Relaxed structures from a DFT study of the reaction (O)2SiH(NMe2)* + H2O → (O)2SiH(OH)* + HNMe2 (co-reactant's ligand exchange; following O-H* + SiH(NMe2)3 → O-SiH(NMe2)2* + HNMe2 and then O-H* + O-SiH(NMe2)2* → (O)2SiH(NMe2)* + HNMe2; the grafted Si is bonded to two O of the surface) on amorphous SiO2 with 4.1 OH per nm²

They can include metastable forms, forms that only their symmetry keeps from distorting, and reference structures, such as a clean host or a free molecule. Many lattices were held, and may come from another functional. Learned potentials proposed many of the starting structures, and made any amorphous part.

A slab (2 C, 17 H, 1 N, 60 O and 30 Si atoms), relaxed in r2SCAN+rVV10 with the first 34 atoms held:
110
Lattice="12.0481 0 0 -0.1842 12.0409 0 0 0 27.5" pbc="T T F"
H 6.495 8.504 6
H 1.397 2.37 6.221
H 5.891 4.253 6.189
H 11.44 11.547 6.236
O 0.269 11.59 6.618
O 0.771 2.226 6.933
O 8.161 3.645 7.092
H 10.634 4.226 7.212
Si 6.606 3.958 7.436
Si 6.571 8.685 7.449
Si 0.771 0.764 7.654
O 7.192 10.182 7.744
H 2.94 4.14 7.884
Si 9.444 3.98 8.027
O 5.941 2.668 8.148
O 7.549 7.546 8.092
O 5.076 8.57 8.086
O 2.237 0.405 8.21
O 6.488 5.182 8.481
O 9.145 0.083 8.704
O 11.695 0.874 8.784
O 9.067 5.368 8.81
O 3.884 10.753 8.875
O 9.703 2.679 8.951
Si 7.654 6.183 8.968
Si 7.948 10.878 9
Si 3.326 0.06 9.346
Si 10.2 1.178 9.301
Si 4.285 9.267 9.312
O 8.806 9.659 9.647
O 2.968 8.441 9.835
O 6.863 11.426 10.101
O 5.329 9.28 10.562
O 2.308 11.819 10.685
Si 3.013 4.298 9.332
O 3.005 5.894 9.466
O 4.472 1.164 9.66
Si 5.365 2.516 9.67
O 4.384 3.75 9.99
O 1.806 3.598 10.162
O 7.313 6.42 10.533
Si 2.85 7.023 10.58
O 6.53 2.62 10.811
O 10.348 1.09 10.903
Si 9.206 9.471 11.211
O 1.411 6.794 11.299
O 10.695 9.993 11.482
O 11.73 3.274 11.559
O 4.138 7.03 11.581
Si 1.299 3.318 11.679
O 9.005 7.956 11.702
Si 7.114 11.485 11.704
O 9.046 3.179 11.771
Si 10.454 2.357 11.918
Si 4.963 8.403 11.913
Si 7.614 2.432 12.006
Si 7.657 7.085 11.957
Si 2.016 0.29 12.142
O 7.964 0.857 12.052
O 8.189 10.358 12.103
O 1.959 1.924 12.222
O 0.336 11.801 12.373
O 6.411 7.997 12.495
O 1.686 4.579 12.659
O 5.873 11.304 12.724
Si 1.18 6.131 12.77
Si 11.437 10.577 12.794
O 3.97 9.261 12.85
O 7.948 6.04 13.152
O 0.263 9.327 13.327
O 2.779 11.636 13.265
O 10.715 1.819 13.409
O 11.714 6.166 13.372
O 7.144 2.767 13.522
O 1.971 7.183 13.739
O 10.354 11.206 13.851
Si 3.381 10.29 13.956
Si 1.186 8.482 14.365
Si 5.974 11.257 14.376
Si 10.32 0.668 14.475
H 8.023 10.345 14.463
Si 8.292 6.457 14.694
O 9.695 7.298 14.668
Si 11.182 6.688 14.838
O 6.26 0.711 14.941
O 8.78 0.976 14.862
Si 7.396 1.85 14.865
O 2.294 9.523 14.888
O 7.147 10.234 14.857
O 4.588 10.676 14.94
H 7.017 8.245 15.206
O 7.132 7.303 15.412
O 0.14 7.831 15.423
O 8.557 5.099 15.549
O 11.3 0.696 15.761
O 11.121 5.46 15.885
H 10.081 3.141 16.033
H 7.359 3.736 15.994
O 7.261 2.787 16.164
H 11.333 1.503 16.28
Si 9.871 4.543 16.405
N 9.709 4.641 18.075
H 10.141 6.7 18.128
H 9.201 2.614 18.299
C 9.707 5.923 18.762
C 9.188 3.543 18.872
H 8.69 6.233 19.038
H 8.15 3.724 19.182
H 10.308 5.867 19.677
H 9.797 3.407 19.774

A slab (2 C, 19 H, 1 N, 61 O and 30 Si atoms), relaxed in r2SCAN+rVV10 with the first 34 atoms held:
113
Lattice="12.0481 0 0 -0.1842 12.0409 0 0 0 27.5" pbc="T T F"
H 6.495 8.504 6
H 1.397 2.37 6.221
H 5.891 4.253 6.189
H 11.44 11.547 6.236
O 0.269 11.59 6.618
O 0.771 2.226 6.933
O 8.161 3.645 7.092
H 10.634 4.226 7.212
Si 6.606 3.958 7.436
Si 6.571 8.685 7.449
Si 0.771 0.764 7.654
O 7.192 10.182 7.744
H 2.94 4.14 7.884
Si 9.444 3.98 8.027
O 5.941 2.668 8.148
O 7.549 7.546 8.092
O 5.076 8.57 8.086
O 2.237 0.405 8.21
O 6.488 5.182 8.481
O 9.145 0.083 8.704
O 11.695 0.874 8.784
O 9.067 5.368 8.81
O 3.884 10.753 8.875
O 9.703 2.679 8.951
Si 7.654 6.183 8.968
Si 7.948 10.878 9
Si 3.326 0.06 9.346
Si 10.2 1.178 9.301
Si 4.285 9.267 9.312
O 8.806 9.659 9.647
O 2.968 8.441 9.835
O 6.863 11.426 10.101
O 5.329 9.28 10.562
O 2.308 11.819 10.685
Si 3.018 4.299 9.333
O 3.021 5.895 9.463
O 4.474 1.162 9.662
Si 5.367 2.514 9.67
O 4.386 3.746 9.993
O 1.81 3.612 10.173
O 7.318 6.409 10.539
Si 2.855 7.022 10.577
O 6.534 2.62 10.809
O 10.347 1.083 10.901
Si 9.204 9.469 11.211
O 1.414 6.789 11.287
O 10.693 9.985 11.486
O 11.726 3.27 11.553
O 4.136 7.032 11.586
Si 1.292 3.319 11.683
O 9.004 7.952 11.701
Si 7.113 11.483 11.704
O 9.053 3.174 11.775
Si 10.458 2.344 11.92
Si 4.962 8.407 11.915
O 7.965 0.856 12.049
Si 7.62 2.43 12.002
Si 7.656 7.084 11.962
Si 2.01 0.288 12.142
O 8.183 10.352 12.102
O 1.953 1.924 12.227
O 0.331 11.795 12.37
O 6.411 8.002 12.491
O 1.659 4.58 12.675
O 5.87 11.314 12.726
Si 1.165 6.139 12.758
Si 11.428 10.576 12.8
O 3.971 9.265 12.854
O 7.939 6.063 13.183
O 11.689 6.207 13.333
O 0.262 9.328 13.335
O 2.772 11.636 13.269
O 10.733 1.8 13.402
O 7.153 2.769 13.519
O 1.962 7.177 13.738
O 10.34 11.198 13.85
Si 3.379 10.292 13.96
Si 1.184 8.48 14.367
Si 5.97 11.274 14.377
Si 10.35 0.665 14.496
H 8.034 10.402 14.506
Si 8.258 6.537 14.719
O 9.681 7.343 14.669
Si 11.16 6.712 14.807
O 6.26 0.729 14.944
O 8.787 0.955 14.852
Si 7.42 1.846 14.854
O 2.297 9.515 14.892
O 7.148 10.258 14.863
O 4.586 10.689 14.942
H 7.019 8.364 15.187
H 9.989 3.193 15.393
O 7.104 7.417 15.392
O 0.139 7.818 15.422
O 8.48 5.211 15.64
O 11.311 0.693 15.768
O 11.088 5.443 15.809
H 7.276 3.752 15.97
O 7.312 2.801 16.148
H 11.71 1.5 16.17
Si 9.844 4.428 16.153
H 0.931 3.383 16.455
O 0.411 2.781 16.998
H 11.777 3.345 17.418
H 9.552 2.014 17.622
N 9.945 4.076 17.813
H 10.305 6.088 18.328
C 9.474 2.807 18.369
H 8.429 2.866 18.694
C 9.913 5.173 18.779
H 8.894 5.368 19.136
H 10.096 2.534 19.229
H 10.539 4.929 19.644

A slab (2 C, 19 H, 1 N, 61 O and 30 Si atoms), relaxed in r2SCAN+rVV10 with the first 34 atoms held:
113
Lattice="12.0481 0 0 -0.1842 12.0409 0 0 0 27.5" pbc="T T F"
H 6.495 8.504 6
H 1.397 2.37 6.221
H 5.891 4.253 6.189
H 11.44 11.547 6.236
O 0.269 11.59 6.618
O 0.771 2.226 6.933
O 8.161 3.645 7.092
H 10.634 4.226 7.212
Si 6.606 3.958 7.436
Si 6.571 8.685 7.449
Si 0.771 0.764 7.654
O 7.192 10.182 7.744
H 2.94 4.14 7.884
Si 9.444 3.98 8.027
O 5.941 2.668 8.148
O 7.549 7.546 8.092
O 5.076 8.57 8.086
O 2.237 0.405 8.21
O 6.488 5.182 8.481
O 9.145 0.083 8.704
O 11.695 0.874 8.784
O 9.067 5.368 8.81
O 3.884 10.753 8.875
O 9.703 2.679 8.951
Si 7.654 6.183 8.968
Si 7.948 10.878 9
Si 3.326 0.06 9.346
Si 10.2 1.178 9.301
Si 4.285 9.267 9.312
O 8.806 9.659 9.647
O 2.968 8.441 9.835
O 6.863 11.426 10.101
O 5.329 9.28 10.562
O 2.308 11.819 10.685
Si 3.014 4.3 9.329
O 3.03 5.897 9.449
O 4.472 1.162 9.659
Si 5.361 2.515 9.663
O 4.378 3.743 9.992
O 1.8 3.619 10.163
O 7.326 6.412 10.542
Si 2.86 7.018 10.567
O 6.536 2.624 10.785
O 10.35 1.089 10.901
Si 9.195 9.476 11.218
O 1.415 6.785 11.268
O 10.673 10.018 11.508
O 11.728 3.272 11.557
O 4.138 7.028 11.58
Si 1.294 3.323 11.677
O 9.005 7.958 11.709
Si 7.109 11.49 11.704
O 9.046 3.184 11.759
Si 10.45 2.355 11.917
Si 4.966 8.4 11.912
O 7.969 0.862 12.025
Si 7.616 2.435 11.979
Si 7.663 7.078 11.972
Si 2.011 0.295 12.138
O 8.168 10.353 12.108
O 1.964 1.931 12.214
O 0.328 11.816 12.372
O 6.409 7.989 12.5
O 1.669 4.585 12.662
Si 1.17 6.141 12.74
O 5.867 11.331 12.729
O 3.975 9.262 12.849
Si 11.422 10.605 12.816
O 7.949 6.05 13.187
O 11.694 6.209 13.31
O 0.254 9.348 13.334
O 2.77 11.635 13.262
O 10.701 1.818 13.405
O 7.109 2.77 13.478
O 1.96 7.191 13.713
Si 3.377 10.29 13.949
O 10.369 11.234 13.9
Si 1.18 8.488 14.351
Si 5.954 11.286 14.38
Si 10.292 0.705 14.508
H 8.02 10.427 14.538
Si 8.304 6.46 14.736
O 9.697 7.324 14.67
O 8.711 0.949 14.803
Si 7.356 1.865 14.826
Si 11.177 6.699 14.79
O 6.201 0.745 14.948
O 2.295 9.516 14.884
O 7.129 10.273 14.879
O 4.576 10.681 14.94
H 7.016 8.261 15.183
H 9.666 3.191 15.4
O 7.152 7.337 15.448
O 0.143 7.821 15.41
O 8.586 5.159 15.649
O 11.188 0.822 15.833
O 11.164 5.435 15.794
H 7.478 3.771 15.873
O 7.207 2.856 16.088
Si 10.031 4.329 16.247
H 11.19 1.677 16.319
O 11.144 3.278 17.098
H -0.013 3.636 17.175
H 8.326 6.631 17.648
H 10.075 6.923 17.786
N 9.482 4.909 18.029
H 7.449 4.358 18.07
C 9.232 6.362 18.189
H 8.575 3.055 18.488
C 8.364 4.117 18.605
H 10.314 4.66 18.563
H 9.11 6.594 19.249
H 8.25 4.367 19.662

A slab (2 C, 19 H, 1 N, 61 O and 30 Si atoms), relaxed in r2SCAN+rVV10 with the first 34 atoms held:
113
Lattice="12.0481 0 0 -0.1842 12.0409 0 0 0 27.5" pbc="T T F"
H 6.495 8.504 6
H 1.397 2.37 6.221
H 5.891 4.253 6.189
H 11.44 11.547 6.236
O 0.269 11.59 6.618
O 0.771 2.226 6.933
O 8.161 3.645 7.092
H 10.634 4.226 7.212
Si 6.606 3.958 7.436
Si 6.571 8.685 7.449
Si 0.771 0.764 7.654
O 7.192 10.182 7.744
H 2.94 4.14 7.884
Si 9.444 3.98 8.027
O 5.941 2.668 8.148
O 7.549 7.546 8.092
O 5.076 8.57 8.086
O 2.237 0.405 8.21
O 6.488 5.182 8.481
O 9.145 0.083 8.704
O 11.695 0.874 8.784
O 9.067 5.368 8.81
O 3.884 10.753 8.875
O 9.703 2.679 8.951
Si 7.654 6.183 8.968
Si 7.948 10.878 9
Si 3.326 0.06 9.346
Si 10.2 1.178 9.301
Si 4.285 9.267 9.312
O 8.806 9.659 9.647
O 2.968 8.441 9.835
O 6.863 11.426 10.101
O 5.329 9.28 10.562
O 2.308 11.819 10.685
Si 3.011 4.3 9.333
O 3.014 5.897 9.463
O 4.475 1.162 9.662
Si 5.363 2.517 9.665
O 4.38 3.745 9.992
O 1.801 3.615 10.169
O 7.33 6.411 10.544
Si 2.853 7.023 10.579
O 6.545 2.631 10.784
O 10.34 1.073 10.896
Si 9.201 9.478 11.217
O 1.414 6.798 11.294
O 10.677 10.02 11.513
O 11.725 3.26 11.557
O 4.139 7.031 11.583
Si 1.292 3.324 11.683
O 9.008 7.962 11.709
Si 7.107 11.487 11.703
O 9.059 3.163 11.799
Si 10.463 2.326 11.921
Si 4.966 8.403 11.913
O 7.955 0.861 12.038
Si 7.613 2.435 11.989
Si 7.666 7.083 11.971
Si 2.018 0.296 12.142
O 8.177 10.359 12.11
O 1.964 1.931 12.218
O 0.342 11.802 12.38
O 6.413 7.995 12.497
O 1.655 4.589 12.669
O 5.869 11.317 12.729
Si 1.169 6.148 12.768
Si 11.438 10.59 12.822
O 3.978 9.266 12.851
O 7.954 6.061 13.193
O 0.278 9.332 13.316
O 2.79 11.648 13.264
O 10.765 1.726 13.373
O 11.7 6.231 13.356
O 7.087 2.78 13.482
O 1.974 7.188 13.741
O 10.394 11.199 13.933
Si 3.388 10.299 13.952
Si 1.197 8.495 14.361
Si 5.968 11.273 14.378
Si 10.298 0.677 14.508
H 10.172 3.583 14.543
H 8.019 10.36 14.451
Si 8.289 6.488 14.74
O 9.691 7.33 14.694
O 8.731 1.004 14.782
Si 7.35 1.871 14.824
Si 11.189 6.738 14.84
O 6.22 0.731 14.946
O 2.302 9.536 14.887
O 7.153 10.268 14.87
O 4.591 10.677 14.946
H 7.008 8.268 15.242
O 0.151 7.868 15.431
O 7.123 7.328 15.453
O 8.553 5.142 15.634
Si 9.999 4.322 15.79
O 11.135 0.844 15.872
O 11.151 5.481 15.855
H 7.427 3.76 15.968
O 7.204 2.825 16.112
H 10.878 1.613 16.413
O 10.068 3.328 17.031
H 9.434 3.347 17.889
H 6.842 4.038 18.269
H 7.482 1.688 18.448
H 7.937 5.293 18.879
N 8.602 3.311 19.124
C 7.522 4.303 19.079
C 8.097 1.947 19.311
H 8.938 1.253 19.363
H 9.234 3.544 19.885
H 6.951 4.334 20.016
H 7.493 1.85 20.222

A slab (2 C, 19 H, 1 N, 61 O and 30 Si atoms), relaxed in r2SCAN+rVV10 with the first 34 atoms held:
113
Lattice="12.0481 0 0 -0.1842 12.0409 0 0 0 27.5" pbc="T T F"
H 6.495 8.504 6
H 1.397 2.37 6.221
H 5.891 4.253 6.189
H 11.44 11.547 6.236
O 0.269 11.59 6.618
O 0.771 2.226 6.933
O 8.161 3.645 7.092
H 10.634 4.226 7.212
Si 6.606 3.958 7.436
Si 6.571 8.685 7.449
Si 0.771 0.764 7.654
O 7.192 10.182 7.744
H 2.94 4.14 7.884
Si 9.444 3.98 8.027
O 5.941 2.668 8.148
O 7.549 7.546 8.092
O 5.076 8.57 8.086
O 2.237 0.405 8.21
O 6.488 5.182 8.481
O 9.145 0.083 8.704
O 11.695 0.874 8.784
O 9.067 5.368 8.81
O 3.884 10.753 8.875
O 9.703 2.679 8.951
Si 7.654 6.183 8.968
Si 7.948 10.878 9
Si 3.326 0.06 9.346
Si 10.2 1.178 9.301
Si 4.285 9.267 9.312
O 8.806 9.659 9.647
O 2.968 8.441 9.835
O 6.863 11.426 10.101
O 5.329 9.28 10.562
O 2.308 11.819 10.685
Si 3.023 4.301 9.33
O 3.026 5.898 9.454
O 4.471 1.165 9.661
Si 5.369 2.514 9.672
O 4.39 3.749 9.991
O 1.816 3.613 10.171
O 7.319 6.411 10.538
Si 2.86 7.019 10.574
O 6.526 2.619 10.82
O 10.346 1.083 10.898
Si 9.205 9.47 11.212
O 1.42 6.767 11.283
O 11.724 3.273 11.534
O 10.693 9.989 11.493
O 4.141 7.029 11.581
Si 1.289 3.315 11.674
O 9.007 7.953 11.699
Si 7.115 11.484 11.705
O 9.045 3.181 11.754
Si 10.449 2.354 11.905
Si 4.966 8.405 11.914
O 7.965 0.857 12.049
Si 7.618 2.432 12.01
Si 7.66 7.084 11.963
Si 2.01 0.282 12.143
O 8.187 10.356 12.101
O 1.946 1.922 12.234
O 0.334 11.789 12.376
O 6.413 8 12.491
O 1.66 4.563 12.685
O 5.871 11.307 12.723
Si 1.171 6.131 12.759
O 3.969 9.262 12.847
Si 11.429 10.571 12.811
O 7.946 6.059 13.179
O 11.701 6.185 13.343
O 0.258 9.318 13.34
O 2.776 11.636 13.269
O 10.717 1.814 13.385
O 7.175 2.767 13.534
O 1.97 7.173 13.73
O 10.355 11.203 13.869
Si 3.383 10.288 13.957
Si 1.188 8.472 14.369
Si 5.976 11.268 14.375
Si 10.358 0.683 14.488
H 8.048 10.422 14.543
Si 8.272 6.517 14.72
O 9.696 7.325 14.672
Si 11.17 6.69 14.818
O 6.266 0.724 14.933
O 8.796 0.932 14.859
Si 7.433 1.836 14.869
H 1.504 3.076 14.937
O 2.299 9.511 14.886
O 7.152 10.251 14.861
O 4.591 10.681 14.936
H 7.04 8.35 15.187
O 7.122 7.403 15.394
O 0.151 7.8 15.425
H 10.017 3.162 15.507
O 8.503 5.19 15.628
O 11.343 0.816 15.745
O 0.916 3.03 15.699
H 11.91 1.617 15.791
H 0.505 3.905 15.756
O 11.106 5.414 15.814
H 7.302 3.722 16.029
O 7.325 2.767 16.176
Si 9.845 4.419 16.224
H 9.729 2.05 17.676
N 9.842 4.139 17.874
H 9.978 6.186 18.345
C 9.657 2.816 18.45
C 9.817 5.224 18.84
H 8.676 2.724 18.933
H 10.436 2.619 19.197
H 8.854 5.27 19.365
H 10.61 5.094 19.586

A slab (2 C, 19 H, 1 N, 61 O and 30 Si atoms), relaxed in r2SCAN+rVV10 with the first 34 atoms held:
113
Lattice="12.0481 0 0 -0.1842 12.0409 0 0 0 27.5" pbc="T T F"
H 6.495 8.504 6
H 1.397 2.37 6.221
H 5.891 4.253 6.189
H 11.44 11.547 6.236
O 0.269 11.59 6.618
O 0.771 2.226 6.933
O 8.161 3.645 7.092
H 10.634 4.226 7.212
Si 6.606 3.958 7.436
Si 6.571 8.685 7.449
Si 0.771 0.764 7.654
O 7.192 10.182 7.744
H 2.94 4.14 7.884
Si 9.444 3.98 8.027
O 5.941 2.668 8.148
O 7.549 7.546 8.092
O 5.076 8.57 8.086
O 2.237 0.405 8.21
O 6.488 5.182 8.481
O 9.145 0.083 8.704
O 11.695 0.874 8.784
O 9.067 5.368 8.81
O 3.884 10.753 8.875
O 9.703 2.679 8.951
Si 7.654 6.183 8.968
Si 7.948 10.878 9
Si 3.326 0.06 9.346
Si 10.2 1.178 9.301
Si 4.285 9.267 9.312
O 8.806 9.659 9.647
O 2.968 8.441 9.835
O 6.863 11.426 10.101
O 5.329 9.28 10.562
O 2.308 11.819 10.685
Si 3.018 4.299 9.333
O 3.024 5.896 9.458
O 4.474 1.163 9.661
Si 5.368 2.514 9.67
O 4.387 3.746 9.992
O 1.809 3.614 10.171
O 7.319 6.41 10.539
Si 2.857 7.02 10.575
O 6.535 2.621 10.809
O 10.345 1.079 10.9
Si 9.207 9.468 11.21
O 1.417 6.785 11.284
O 10.698 9.983 11.478
O 11.728 3.262 11.55
O 4.14 7.03 11.582
Si 1.293 3.318 11.682
O 9.006 7.952 11.7
Si 7.115 11.481 11.704
O 9.055 3.17 11.775
Si 10.459 2.338 11.922
Si 4.963 8.405 11.913
Si 7.62 2.43 12.003
Si 7.657 7.085 11.962
Si 2.013 0.288 12.142
O 7.963 0.855 12.05
O 8.188 10.353 12.1
O 1.958 1.924 12.223
O 0.333 11.796 12.37
O 6.412 8.003 12.491
O 1.655 4.579 12.674
O 5.872 11.306 12.723
Si 1.165 6.139 12.755
O 3.969 9.262 12.85
Si 11.432 10.573 12.794
O 7.938 6.064 13.185
O 11.689 6.212 13.328
O 0.269 9.326 13.323
O 2.777 11.636 13.266
O 10.735 1.792 13.404
O 7.157 2.769 13.521
O 1.964 7.177 13.733
O 10.341 11.19 13.842
Si 3.382 10.291 13.957
Si 1.187 8.481 14.362
Si 5.973 11.268 14.374
Si 10.351 0.654 14.495
H 8.039 10.395 14.501
Si 8.26 6.535 14.721
O 9.681 7.345 14.666
Si 11.161 6.716 14.802
O 6.262 0.724 14.935
O 8.79 0.947 14.851
Si 7.423 1.84 14.853
O 2.299 9.515 14.888
O 7.152 10.253 14.86
O 4.59 10.682 14.938
H 7.023 8.361 15.193
H 10.001 3.196 15.37
O 7.108 7.414 15.4
O 0.137 7.826 15.416
O 8.488 5.208 15.64
O 11.309 0.665 15.768
O 11.093 5.447 15.803
H 7.273 3.74 15.979
Si 9.857 4.425 16.14
H 11.688 1.455 16.221
O 7.322 2.789 16.151
H 1.056 3.194 16.705
O 0.383 2.669 17.148
H 11.754 3.31 17.455
H 9.505 2.012 17.584
N 9.977 4.055 17.795
C 9.494 2.789 18.35
H 10.423 6.045 18.326
H 8.472 2.875 18.733
C 10.015 5.137 18.776
H 10.154 2.476 19.167
H 9.015 5.361 19.17
H 10.659 4.859 19.617

A slab (2 C, 19 H, 1 N, 61 O and 30 Si atoms), relaxed in r2SCAN+rVV10 with the first 34 atoms held:
113
Lattice="12.0481 0 0 -0.1842 12.0409 0 0 0 27.5" pbc="T T F"
H 6.495 8.504 6
H 1.397 2.37 6.221
H 5.891 4.253 6.189
H 11.44 11.547 6.236
O 0.269 11.59 6.618
O 0.771 2.226 6.933
O 8.161 3.645 7.092
H 10.634 4.226 7.212
Si 6.606 3.958 7.436
Si 6.571 8.685 7.449
Si 0.771 0.764 7.654
O 7.192 10.182 7.744
H 2.94 4.14 7.884
Si 9.444 3.98 8.027
O 5.941 2.668 8.148
O 7.549 7.546 8.092
O 5.076 8.57 8.086
O 2.237 0.405 8.21
O 6.488 5.182 8.481
O 9.145 0.083 8.704
O 11.695 0.874 8.784
O 9.067 5.368 8.81
O 3.884 10.753 8.875
O 9.703 2.679 8.951
Si 7.654 6.183 8.968
Si 7.948 10.878 9
Si 3.326 0.06 9.346
Si 10.2 1.178 9.301
Si 4.285 9.267 9.312
O 8.806 9.659 9.647
O 2.968 8.441 9.835
O 6.863 11.426 10.101
O 5.329 9.28 10.562
O 2.308 11.819 10.685
Si 3.009 4.295 9.333
O 2.997 5.891 9.471
O 4.474 1.164 9.662
Si 5.368 2.517 9.675
O 4.382 3.749 9.989
O 1.801 3.594 10.162
O 7.298 6.434 10.524
Si 2.849 7.023 10.583
O 6.521 2.625 10.832
O 10.34 1.085 10.902
Si 9.213 9.474 11.207
O 1.415 6.798 11.311
O 10.707 9.983 11.471
O 11.725 3.262 11.566
O 4.142 7.028 11.58
Si 1.294 3.311 11.679
O 9.005 7.959 11.695
Si 7.113 11.479 11.705
O 9.041 3.168 11.793
Si 10.448 2.342 11.928
Si 7.654 7.095 11.942
Si 4.962 8.405 11.913
Si 7.603 2.431 12.036
Si 2.018 0.287 12.143
O 7.947 0.855 12.062
O 8.203 10.364 12.101
O 1.96 1.92 12.223
O 0.34 11.792 12.37
O 6.41 7.999 12.503
O 1.684 4.572 12.658
O 5.874 11.27 12.722
Si 1.18 6.124 12.776
Si 11.45 10.559 12.785
O 3.961 9.253 12.85
O 7.952 6.025 13.108
O 0.283 9.307 13.305
O 2.781 11.634 13.267
O 10.722 1.788 13.411
O 11.717 6.159 13.381
O 7.151 2.756 13.561
O 1.976 7.165 13.755
O 10.372 11.173 13.852
Si 3.378 10.286 13.956
Si 1.188 8.472 14.365
Si 5.976 11.238 14.374
Si 10.333 0.634 14.477
H 8.017 10.315 14.495
Si 8.335 6.38 14.649
O 9.693 7.288 14.655
O 6.264 0.697 14.921
O 8.79 0.923 14.859
Si 7.425 1.824 14.897
Si 11.184 6.679 14.851
O 2.292 9.515 14.889
O 7.132 10.198 14.866
O 4.586 10.664 14.941
H 6.986 8.098 15.248
O 8.633 5.013 15.435
O 7.137 7.155 15.424
O 0.135 7.835 15.423
O 11.313 0.662 15.762
H 10.214 3.089 15.926
O 11.134 5.458 15.903
O 7.415 2.678 16.244
H 11.316 1.461 16.297
Si 9.896 4.458 16.336
H 6.895 3.508 16.352
H 6.246 5.759 16.433
H 5.05 4.865 16.823
O 6.011 4.906 16.834
N 9.682 4.5 18.003
H 9.937 6.587 18.1
H 9.313 2.44 18.176
C 9.551 5.764 18.708
C 9.222 3.353 18.766
H 8.504 5.981 18.958
H 8.167 3.454 19.051
H 10.128 5.744 19.641
H 9.82 3.242 19.68

A slab (2 C, 19 H, 1 N, 61 O and 30 Si atoms), relaxed in r2SCAN+rVV10 with the first 34 atoms held:
113
Lattice="12.0481 0 0 -0.1842 12.0409 0 0 0 27.5" pbc="T T F"
H 6.495 8.504 6
H 1.397 2.37 6.221
H 5.891 4.253 6.189
H 11.44 11.547 6.236
O 0.269 11.59 6.618
O 0.771 2.226 6.933
O 8.161 3.645 7.092
H 10.634 4.226 7.212
Si 6.606 3.958 7.436
Si 6.571 8.685 7.449
Si 0.771 0.764 7.654
O 7.192 10.182 7.744
H 2.94 4.14 7.884
Si 9.444 3.98 8.027
O 5.941 2.668 8.148
O 7.549 7.546 8.092
O 5.076 8.57 8.086
O 2.237 0.405 8.21
O 6.488 5.182 8.481
O 9.145 0.083 8.704
O 11.695 0.874 8.784
O 9.067 5.368 8.81
O 3.884 10.753 8.875
O 9.703 2.679 8.951
Si 7.654 6.183 8.968
Si 7.948 10.878 9
Si 3.326 0.06 9.346
Si 10.2 1.178 9.301
Si 4.285 9.267 9.312
O 8.806 9.659 9.647
O 2.968 8.441 9.835
O 6.863 11.426 10.101
O 5.329 9.28 10.562
O 2.308 11.819 10.685
Si 3.009 4.295 9.333
O 2.995 5.891 9.471
O 4.473 1.164 9.662
Si 5.368 2.518 9.676
O 4.382 3.75 9.989
O 1.801 3.593 10.163
O 7.298 6.433 10.524
Si 2.849 7.023 10.584
O 6.521 2.625 10.832
O 10.341 1.085 10.902
Si 9.213 9.474 11.207
O 1.414 6.799 11.312
O 10.707 9.982 11.471
O 11.725 3.263 11.567
O 4.142 7.028 11.579
Si 1.294 3.311 11.68
O 9.005 7.959 11.695
Si 7.114 11.479 11.705
O 9.041 3.168 11.791
Si 10.448 2.343 11.928
Si 7.654 7.095 11.943
Si 4.962 8.405 11.913
Si 7.604 2.431 12.036
Si 2.017 0.287 12.142
O 7.947 0.855 12.063
O 8.203 10.364 12.101
O 1.959 1.921 12.225
O 0.338 11.793 12.369
O 6.41 7.999 12.503
O 1.683 4.573 12.659
O 5.873 11.27 12.721
Si 1.179 6.124 12.777
Si 11.45 10.559 12.785
O 3.961 9.252 12.851
O 7.952 6.026 13.11
O 0.285 9.309 13.305
O 2.778 11.632 13.267
O 10.718 1.79 13.411
O 11.715 6.16 13.381
O 7.153 2.756 13.561
O 1.976 7.164 13.758
O 10.372 11.174 13.852
Si 3.377 10.285 13.957
Si 1.187 8.472 14.365
Si 5.975 11.238 14.373
Si 10.332 0.635 14.478
H 8.017 10.317 14.501
Si 8.332 6.381 14.651
O 9.691 7.289 14.658
O 6.263 0.697 14.918
O 8.79 0.924 14.863
Si 7.424 1.824 14.897
Si 11.181 6.679 14.851
O 2.292 9.515 14.891
O 7.13 10.198 14.866
O 4.585 10.666 14.941
H 6.98 8.098 15.246
O 8.63 5.016 15.44
O 7.132 7.156 15.423
O 0.133 7.836 15.423
O 11.316 0.663 15.761
H 10.209 3.09 15.926
O 11.132 5.458 15.903
O 7.409 2.681 16.243
H 11.313 1.457 16.302
H 6.873 3.502 16.339
Si 9.894 4.46 16.338
H 6.202 5.749 16.38
H 4.989 4.85 16.696
O 5.947 4.892 16.762
N 9.688 4.501 18.007
H 9.969 6.584 18.112
H 9.309 2.441 18.181
C 9.571 5.764 18.716
C 9.229 3.355 18.773
H 8.526 5.993 18.966
H 8.176 3.462 19.067
H 10.145 5.732 19.65
H 9.834 3.241 19.681
